First-principles data

Zr-site vanadium in ZrSnS4 (P2_1, No. 4) (site fraction 1/4) was studied in mBJ, where its total spin magnetic moment of the cell equals 1 μ_B and its largest local spin magnetic moment μ_spin equals 0.955 μ_B.
Within DFT-PBEsol, Mn2ZnC (P6_3/mmc, No. 194) is found to have a ΔHf of -0.10 eV atom⁻¹.
Ga-site Al in PtPdAgGa (P4mm, No. 99) (site fraction 1/8) was studied in mBEEF, where its D(E) averaged from about 0.4 eV below to about 0.4 eV above EF equals 0.255 states/eV per atom.
A neutral vacant Hf site in TlHfS2F (P2_1/m, No. 11) (30-atom cell, chemical potentials of the pure elements) was studied in DFT (r2SCAN), where its formation enthalpy equals 9.79 eV.
Within hybrid DFT (HSE06), NiIn2 (Fddd, No. 70) (remark: doubtful: it includes the strain energy of another functional's geometry) is found to have a ΔHf of -0.20 eV atom⁻¹.
A neutral La-on-Cu antisite defect in La4CuZn (P4/mmm, No. 123) (24-atom cell, chemical potentials of the pure elements) was studied in SG4 (remark: doubtful: it includes the strain energy of another functional's geometry), where its formation enthalpy equals 0.42 eV.
Ag substituting for Au (next to 6 Al and 3 Sc) in ScAuAl (P-62c) (1 in 12) was studied in DFT-PBEsol (remark: doubtful: the k-mesh, or the interpolation on it, may be too coarse), where its lattice constant a equals 7.274 angstrom, its lattice constant c equals 7.077 angstrom, its mean distance between the dopant and its 9 nearest neighbours equals 2.733 angstrom and its ΔV_atom/V_atom equals -0.536 %.
the (110) Ta4Al5 surface (I4/mmm, No. 139) (12.5 Å slab) was studied in DFT-PBEsol, where its E_vac − EF equals 4.61 eV.
Within r2SCAN+D3(BJ)-ATM, Zn-site Ga in Rb2ZnAsH (P2_1/m, No. 11) (site fraction 1/6) is found to have a substitution energy of 0.57 eV.
Within hybrid DFT (HSE06), BaHfF6 (Cmme) (remark: doubtful: two programs disagree under PBEsol) is found to have a calculated band-gap energy of 9.45 eV.
Within hybrid DFT (HSE06), the (11-20) surface of Ba2MgAu (R3m) (14.2 Å film) is found to have a D(E) averaged from about 0.2 eV below to about 0.2 eV above EF of 0.741 states/eV per atom.
A neutral vanadium-on-Pd antisite defect in V2Pd (Fd-3m, No. 227) (V-rich limit, 24-atom supercell) was studied in SevenNet-0 (machine-learned potential), where its formation enthalpy equals 0.25 eV.
A neutral vacant Co site in CoAuIn3 (P3m1, No. 156) (30-atom cell, chemical potentials of the pure elements) was studied in DFT (r2SCAN), where its formation enthalpy equals -0.28 eV.
the (110) BaCa2Au2 surface (Cmc2_1, No. 36) (8.3 Å slab) was studied in HSE03+SOC, where its calculated band-gap energy equals 0.00 eV.
Within hybrid DFT (HSE06), the (10-10) Sc2Rh4ZnSn surface (R-3m, No. 166) (5.1 Å slab) is found to have an E_vac − EF of 3.85 eV.
Within PET-OMAD-S+D3(BJ) (machine-learned potential), ZrS2Br2 (P-1, No. 2) is found to have a volume per atom of 23.7 Å3/atom.